CrIrO8Sc2 (Cmmm), neutral iridium antisite on the scandium site (Ir_{Sc}), simulation box of 24 atoms; LAK (remark: doubtful); DOS within ~0.4 eV of EF: 0.266 states/eV per atom; near-EF spin polarization: 49.56 %; cell spin magnetic moment: 4.023 Bohr magnetons; highest spin magnetic moment among all atomic sites: 2.238 Bohr magnetons
O7Ru2Sr2 (I4_1/amd), chlorine substituting for oxygen (Cl_{O}) (next to 4 Sr), site fraction 1/28; DFT (r2SCAN) (remark: doubtful); DOS within ~0.4 eV of EF: 0.309 states/eV per atom; near-EF spin polarization: -36.29 %; cell spin magnetic moment: 15 Bohr magnetons; highest spin magnetic moment among all atomic sites: 1.693 Bohr magnetons
Au4CuInSn6 (R3), lithium substituting for gold (Li_{Au}) (site 1 of 4), site fraction 1/8; hybrid DFT (HSE06); DOS within ~0.4 eV of EF: 0.352 states/eV per atom
AgAu5 (Cmmm), magnesium substituting for silver (Mg_{Ag}), site fraction 1/6; DFT (PBEsol); DOS within ~0.4 eV of EF: 0.269 states/eV per atom